Measurements on SrF2 (Fm-3m) find a density of 4.295 g/cm³ (220 K) and a cohesive energy of 367.1 kcal/mol. r2SCAN+rVV10 gives hexagonal SrF₂ (strontium fluoride) (P-62m) a crystallographic density D_x of 4.85 g/cm^3 and a cohesive energy (E_coh) of 5.50 eV atom⁻¹.
r²SCAN predicts that tetragonal NiFeZr₄ (I422) has an E_f of -0.13 eV atom⁻¹.
In the lab, CsIO4 (H0_4, Pnma) shows a density of 4.259 g/cm³. r²SCAN gives tetragonal CsIO₄ (cesium periodate) (P4/nbm) a crystallographic density D_x of 3.99 g/cm^3, an energy relative to competing phases of 130 meV per atom and a cohesive energy (E_coh) of 2.94 eV atom⁻¹.
PBE gives elpasolite EuNaCs₂Cl₆ an average volume per atom of 33.3 Å3/atom.
r²SCAN predicts that RbAuF4 (P4/mbm) has an ε_∞ (r2SCAN) of 2.24.
r2SCAN+U predicts that orthorhombic BaGa₂O₄ (barium gallate) (Ama2) has a crystallographic density D_x of 5.12 g/cm^3.
When As (γ yellow) is measured, the formation enthalpy is 3.53 kcal/mol, or 0.153 eV/atom (298 K). r²SCAN gives orthorhombic As (arsenic) (Pmmn) an E_f of 0.02 eV atom⁻¹.
the learned potential PET-MAD, at its own relaxed structure and not DFT's predicts that orthorhombic Ru₂NaGe₂ (Fddd) has a volume per atom (ML potential) of 19.71 Å3/atom, a MLIP formation energy of -0.167 eV atom⁻¹ and an energy above competing phases from a machine-learned potential of 48 meV per atom.
r²SCAN predicts that V2MoSi (P42/mmc) has an average volume per atom of 13.4 Å3/atom.
As measured, CsMgAsO4·6H2O (F-43m) has a density of 2.54 g/cm³ (291.35 K). r2SCAN+rVV10 predicts that CsMgAsO4·6H2O (F-43m) has a crystallographic density D_x of 2.59 g/cm^3, an energy relative to competing phases of -12 meV per atom and a cohesive energy (E_coh) of 3.89 eV atom⁻¹.
PBE predicts that tetragonal MnLiK₂P₂ (P-4m2) has a magnetic moment of 0.67 Bohr magnetons per atom.
r²SCAN gives rhombohedral Hg₂YNaO₄ (R-3m) an E_f of -1.55 eV atom⁻¹.
PBE gives rhombohedral K₃BP₂ (R-3c) a magnetic moment of 0.00 Bohr magnetons per atom.
r²SCAN gives tetragonal FeCsO₂ (I-42d) (bands: r2scan) a frontier d-band width W of 3.54 eV, a magnitude of the largest tight-binding hopping matrix element of the frontier d bands of 0.576 eV and a frontier d-level spread of 1.23 eV.
r²SCAN predicts that hexagonal MnVP (P-62m) has a crystallographic density D_x of 6.28 g/cm^3, an energy relative to competing phases of 10 meV per atom, a cohesive energy (E_coh) of 4.51 eV atom⁻¹ and a density of states at the Fermi level of 0.51 per eV per atom.
r²SCAN predicts that tetragonal AlMgLiH₆ (P4₂nm) has a magnetic moment of 0.00 Bohr magnetons per atom.
r²SCAN gives orthorhombic In₂PtMg₂La (Cmcm) a crystallographic density D_x of 7.03 g/cm^3, an energy relative to competing phases of 95 meV per atom, a cohesive energy (E_coh) of 3.58 eV atom⁻¹ and a density of states at the Fermi level of 0.38 per eV per atom.
Experimentally, SrZrO3 (Pnma) has a formation enthalpy of -1767.3 kJ/mol (298 K). r²SCAN gives cubic strontium zirconate (Pm-3m) an E_f of -3.54 eV atom⁻¹.
PBE gives orthorhombic Mn₂OS (Pmc2₁) an average volume per atom of 15.9 Å3/atom.
r²SCAN gives trigonal EuH₂B₂O₃ (P321) a crystallographic density D_x of 5.27 g/cm^3, an energy relative to competing phases of 52 meV per atom and a cohesive energy (E_coh) of 5.45 eV atom⁻¹.
HSE06 gives monoclinic Sc₃CNF₂ (P2₁/m) a calculated electronic band gap of 1.25 eV.
r2SCAN+rVV10 gives triclinic W₂Cu₃Cl₉ (P1) an average volume per atom of 20.8 Å3/atom.
r²SCAN gives orthorhombic Nb₂AlCaO₆ (Imm2) a magnetic moment of 0.00 Bohr magnetons per atom.
r²SCAN predicts that tetragonal LuLi₂BO₄ (I-42m) has a magnetic moment of 0.00 Bohr magnetons per atom.